DFT results

gold adatom defect on an unsupported 2H-WS2 monolayer with 2% in-plane biaxial tensile strain
functional: hybrid DFT (HSE06)
remark: not checked against measurements
formation energy when neutral (from fcc Au): 2.53 eV